DFT results

At the DFT-PBEsol level, O_C in TaNbC2 (tantalum niobium carbide) [R-3m] (site fraction 1/14) shows an electronic density of states near the Fermi level (within about 0.4 eV) of 0.344 states/eV per atom.
According to DFT-r2SCAN, neutral Ti_Mg in a sheet of MgTiO3 (magnesium titanium oxide) (30-atom supercell) has a distance between the outermost atomic planes of 3.200 Å, an average outward displacement of the defect's nearest neighbors of -0.106 Å and a maximum change in position of a host atom of 0.146 Å.
According to DFT-PBEsol, CaSn3S4 (calcium tin sulfide) [Pm-3m] has an E_f of -0.9 eV per atom.
According to DFT-r2SCAN, the (10-10) surface of wurtzite CdSe [P63mc] (7.6 Å film) has an E_vac − E_VBM of 6.0 eV. Measurements on CdSe (wurtzite, P63mc) find an ionisation energy of 6.5 eV.
At the RPBE level, rock-salt PbSe (remark: doubtful: it includes the strain energy of another functional's geometry) shows an E_f of -0.5 eV per atom. Measurements on PbSe (Fm-3m) find a formation enthalpy of -102.9 kJ/mol (298 K).
According to rigid-ion Morse (force field), the SnGeO4 (110) surface [I41md] (9.4 Å thick) has a surface energy per unit area of 2.0 J m-2.
According to WC, GeSiN2O [Cm] (remark: doubtful: it includes the strain energy of another functional's geometry) has an E_f of -1.1 eV per atom.
At the DFT-r2SCAN level, Hg4TeS3 [P-43m] shows a K0 of 53 GPa.
According to DFT-PBE, the (001) surface plane of karrooite (Ti2MgO5) [Cmcm] (4.9 Å thick) has an E_vac − E_VBM of 5.9 eV.
At the PBE+D3(BJ) level, neutral S_i in Mo2SSe3 [P-3m1] (36-atom supercell, referenced to the pure elements) shows a defect formation enthalpy ΔHf of 1.5 eV.
According to HSE03, layered hexagonal ScN has a theoretical minimum direct energy gap of 2.049 eV. In experiments on ScN (rock-salt, Fm-3m), the smallest direct gap is 2.1 eV.
At the SCAN level, wurtzite AlN [P63mc] shows a theoretical bandgap energy of 4.7 eV. In experiments on it, the band gap is 5.9 eV.
According to PBE+D3(BJ), Ge2Si5C [Pmm2] has an electronic density of states near the Fermi level (within about 0.4 eV) of 0.053 states/eV per atom.
At the PBE+D3(BJ) level, a sheet of ScVTe10 [Amm2] (1 layer) (remark: doubtful) shows a total magnetic moment per atom of 0.1 μB per atom.
At the r²SCAN+rVV10 level, a neutral Se vacancy (next to 3 Mo) in TaMoSe2Te2 [P3m1] (24-atom cell) shows an average outward displacement of the defect's nearest neighbors of -0.016 Å and a maximum change in position of a host atom of 0.105 Å.
At the DFT-PBE level, the (11-20) surface of Cd5SeTe4 [R3m] (9.2 Å film) shows an E_vac − E_VBM of 5.4 eV.
At the DFT-PBE level, Ag shows an electronic density of states near the Fermi level (within about 0.4 eV) of 0.290 states/eV per atom, a direction-averaged Drude plasma frequency of 8.981 eV and a bulk resistivity × MFP, directional mean of 8.677 10⁻¹⁶ Ω m². As measured, it has a plasma energy of 9 eV.
According to DFT-PBE, MnCoNi6 [P4/mmm] has an electronic density of states near the Fermi level (within about 0.4 eV) of 1.159 states/eV per atom, a degree of spin polarisation around EF of -45.37 % and a maximum spin magnetic moment on a single atom of 3.226 Bohr magnetons.
According to SevenNet-0 (machine-learned potential), the (10-10) surface of wurtzite ZnO [P63mc] (8.4 Å film) has a surface energy per unit area of 0.8 J m-2.
At the WC level, Ga substituting for Hg in AgCuHgI4 [P222] (1 in 4) (remark: doubtful) shows a total spin magnetic moment of the cell of 0.453 Bohr magnetons and a maximum spin magnetic moment on a single atom of 0.086 Bohr magnetons.
According to revPBE+D3, the In-Sn compound In3Sn [Cmmm] has an electronic density of states near the Fermi level (within about 0.4 eV) of 0.476 states/eV per atom.
At the SCAN level, Br substituting for Se in PdSe2 [Pa-3] (1 in 16) shows an electronic density of states near the Fermi level (within about 0.4 eV) of 0.531 states/eV per atom.
According to DFT (LDA), Pt substituting for Cu in theta-CuGa2 [P4/mmm] (under -0.75% of biaxial strain in the (001) plane, 12.5% Pt) has an electronic density of states near the Fermi level (within about 0.4 eV) of 0.264 states/eV per atom.
According to DFT-r2SCAN, the (001) surface of NbIrSi [Pnma] (3.6 Å film) has an electron work function of 4.2 eV.